When Zr₂Sn (#194) is calculated with LDA, the computed band gap is 0.00 eV.

When ordered LiTaSe₀.₅Te₁.₅ (#156) is calculated with SCAN, the computed band gap is 0.72 eV.

We ran rev-vdW-DF2 on ordered AlSe₀.₇₅S₀.₂₅ (#156) and found that its computed band gap is 1.24 eV.

We ran HSE06 on RhCoPtAl (#47) (moments aligned ↑↑↓) and found that its computed band gap is 0.00 eV.